DFT results

formula, space group, functional, result
Ag3Sc3NpS8, R-3m, DFT-r2SCAN, energy of formation -1.49 eV/atom
intermetallic Pt2TiAl, "C2/m, no. 12", DFT-r2SCAN, resistivity times mean free path along worst axis 56.1 ×10⁻¹⁶ Ω m²
K4Y3ScS8, R-3m, r2SCAN + SOC, r2SCAN gap with the coupling 2.42 eV
Na2Mn3I2Cl6, R-3m, DFT-HSE06, theoretical band gap 4.04 eV
nickel palladium antimonide (NiPd2Sb2), "Ibam, no. 72", DFT-r2SCAN, width of hyperbolic range 0.00 eV; mean interband ε2 from 800 to 2500 nm 39
yttrium bismuth manganese oxide (YBi2MnO6), "P1, no. 1", r2SCAN+U, net moment 0.40 μB/atom
intermetallic YMg6Ni6, "Immm, no. 71", DFT-r2SCAN, absorption of a small sphere in water (400 to 700 nm) 19 μm²/μm³; absorption of a small sphere in water (700 to 1350 nm) 4.7 μm²/μm³
intermetallic Sr3Mg2Au3Sn, "Amm2, no. 38", DFT-r2SCAN, reflectance (450 nm) 52 %; reflectance (550 nm) 57 %; reflectance (633 nm) 60 %; reflectance (650 nm) 60 %